a Ga vacancy near the interface of Al2O3 on Ga-terminated GaAs(001), 0.8 Å into the GaAs from interface 1, the upper cation-terminated (001) face of GaAs against Al2O3, at a site bonded to 2 As + 2 O
functional: HISS
remark: one site in one model; shallow levels aren't counted; includes a wider rearrangement of the stack
most stable defect charge state with the Fermi energy at the valence-band maximum of GaAs: 1 e
stable charge q at the GaAs conduction-band edge Fermi level position: -3 e

arsenic dangling bond with three Ga neighbours plus an added F atom, near the interface of a HfO2 on GaAs(110) stack, lower GaAs (110) face against HfO2, interface 2, 1.1 Å into GaAs
functional: TASK
remark: one site in one model; shallow levels aren't counted; a lower structure may be missing; the passivant doesn't stay bonded at the defect; the defect moves or rebonds away from this site; its depth differs with its charge
most stable defect charge state with the Fermi energy at the valence-band maximum of GaAs: -1 e
stable charge q at the GaAs conduction-band edge Fermi level position: -2 e